Q: What does HSE06 hybrid DFT give for SiSn in #166 (-0.5% uniaxial strain along [0001])?
A: The density of states within about 0.2 eV of the Fermi energy is 0.104 states/eV per atom.

Task: estimate the SG4 result for AlAuS2 in #140.
Answer: density of states within about 0.2 eV of the Fermi energy 0.183 states/eV per atom

Q: What does r2SCAN+SOC give for AgIr2Rh in #25?
A: The density of states within about 0.2 eV of the Fermi energy is 1.011 states/eV per atom and the mean Fermi speed is 3.333 10⁵ m/s.

Q: What does HSE06 hybrid DFT give for IrNiW2 in #25 (+3% uniaxial strain along [100])?
A: The density of states within about 0.2 eV of the Fermi energy is 0.478 states/eV per atom, the mean Fermi speed is 5.316 10⁵ m/s and the uniaxial stress σ (positive in tension) is 12.70 GPa.

Task: estimate the DFT (PBEsol) result for Sc2Se3Te in #115 (on the lattice of Y2TeSe3).
Answer: density of states within about 0.2 eV of the Fermi energy 0.247 states/eV per atom

Task: estimate the r2SCAN meta-GGA result for HfPt2TiW2 in #44.
Answer: density of states within about 0.2 eV of the Fermi energy 0.958 states/eV per atom

Task: estimate the r2SCAN meta-GGA result for HfIrSi2 in #31.
Answer: density of states within about 0.2 eV of the Fermi energy 0.366 states/eV per atom

Task: estimate the DFT (PBEsol) result for CaZr2Ir2 in I4/mmm (+3% biaxial strain in the (001) plane).
Answer: density of states within about 0.2 eV of the Fermi energy 0.782 states/eV per atom, strain-induced change in total energy 18.10 meV per atom and average in-plane stress (tensile positive) 4.307 GPa

Task: estimate the MS-PBEl result for VW in #227.
Answer: density of states within about 0.2 eV of the Fermi energy 0.916 states/eV per atom and mean Fermi speed 5.068 10⁵ m/s

Q: What does sX-LDA give for P2Te4TiZr3 in #6 (on the lattice of Zr3TiP2Se4)?
A: The density of states within about 0.2 eV of the Fermi energy is 0.344 states/eV per atom.

Q: What does DFT-LDA give for HfZn4Zr in #216?
A: The density of states within about 0.2 eV of the Fermi energy is 1.168 states/eV per atom.

Task: estimate the DFT (PBEsol) result for β-Cu3Ti.
Answer: density of states within about 0.2 eV of the Fermi energy 0.650 states/eV per atom

Q: What does SCAN give for CuMo2Rh in #123?
A: The density of states within about 0.2 eV of the Fermi energy is 0.948 states/eV per atom and the mean Fermi speed is 3.753 10⁵ m/s.

Task: estimate the DFT-LDA result for Ag2Si in Immm.
Answer: density of states within about 0.2 eV of the Fermi energy 0.277 states/eV per atom and mean Fermi speed 9.192 10⁵ m/s

Task: estimate the r2SCAN meta-GGA result for AuSc2Zn in #123.
Answer: density of states within about 0.2 eV of the Fermi energy 0.443 states/eV per atom, mean Fermi speed 4.340 10⁵ m/s, direction-averaged ωp 3.629 eV, ħω_p,ab 2.808 eV, Drude plasma energy ħω_p along the c axis 4.872 eV and direction-averaged resistivity scaling figure of merit (ρ0λ) 19.65 10⁻¹⁶ Ω m²

Task: estimate the r2SCAN meta-GGA result for TaMo2Mn in Immm.
Answer: density of states within about 0.2 eV of the Fermi energy 0.585 states/eV per atom and mean Fermi speed 5.938 10⁵ m/s

Q: What does r2SCAN meta-GGA give for C3Cr2Ta2 in #12?
A: The density of states within about 0.2 eV of the Fermi energy is 0.460 states/eV per atom.

Q: What does HSE12s+SOC give for AgPtZn6 in #187?
A: The density of states within about 0.2 eV of the Fermi energy is 0.239 states/eV per atom.

Q: What does r2SCAN meta-GGA give for C49 titanium disilicide (-2% biaxial strain in the (100) plane)?
A: The density of states within about 0.2 eV of the Fermi energy is 0.248 states/eV per atom, the strain-induced change in total energy is 9.777 meV per atom and the average in-plane stress (tensile positive) is -5.717 GPa.

Q: What does HSE12s give for AlIn2Sc in #123?
A: The density of states within about 0.2 eV of the Fermi energy is 0.449 states/eV per atom, the VRH shear modulus G is 35.94 GPa, the Hill Young's modulus EH is 92.34 GPa, the C11 is 130.6 GPa, the C12 is 41.62 GPa and the C13 is 44.88 GPa.

Task: estimate the AM05 result for GeTiN2O in I4mm (on the lattice of HfTiN2O).
Answer: density of states within about 0.2 eV of the Fermi energy 0.041 states/eV per atom

Q: What does DFT-LDA give for Be2Ta in #191 (on the lattice of Be2Zr)?
A: The density of states within about 0.2 eV of the Fermi energy is 0.389 states/eV per atom and the mean Fermi speed is 4.919 10⁵ m/s.

Q: What does SCAN give for IrRhW2 in #139?
A: The density of states within about 0.2 eV of the Fermi energy is 0.394 states/eV per atom and the mean Fermi speed is 7.933 10⁵ m/s.

Task: estimate the SCAN result for MgAuZn2 in I4/mmm.
Answer: density of states within about 0.2 eV of the Fermi energy 0.156 states/eV per atom and mean Fermi speed 12.19 10⁵ m/s

Task: estimate the HSE06 hybrid DFT result for Ca2CuIn in P4/mmm.
Answer: density of states within about 0.2 eV of the Fermi energy 0.573 states/eV per atom

Task: estimate the SCAN+rVV10 result for L12 Ir3V (on the lattice of TiIr3).
Answer: density of states within about 0.2 eV of the Fermi energy 0.475 states/eV per atom and mean Fermi speed 5.262 10⁵ m/s

Q: What does DFT-LDA give for Al5BiP3Sb in #160 (+3.6% shear strain between [1-100] and [0001])?
A: The density of states within about 0.2 eV of the Fermi energy is 0.079 states/eV per atom, the strain-induced change in total energy is 2.912 meV per atom and the shearing stress (τ) is 1.089 GPa.

Task: estimate the HSE06 hybrid DFT result for Sr2HfAlO6 in Fm-3m.
Answer: density of states within about 0.2 eV of the Fermi energy 0.376 states/eV per atom

Q: What does r2SCAN+SOC give for AsGa4N2P in #156?
A: The density of states within about 0.2 eV of the Fermi energy is 0.063 states/eV per atom.

Q: What does HSE06 hybrid DFT give for NbPt2Zn3 in #123?
A: The density of states within about 0.2 eV of the Fermi energy is 0.215 states/eV per atom.

Task: estimate the DFT-LDA result for vanadium metal in #191.
Answer: density of states within about 0.2 eV of the Fermi energy 1.120 states/eV per atom and mean Fermi speed 3.801 10⁵ m/s

Task: estimate the DFT (PBEsol) result for CuRh5 in #123 (at 8 GPa).
Answer: density of states within about 0.2 eV of the Fermi energy 1.230 states/eV per atom